Computed values

Task: estimate the r²SCAN result for Sc4SrBaS4Se4 [C222, No. 21].
Answer: mean distance from Sr to its 8 nearest neighbours 3.238 Å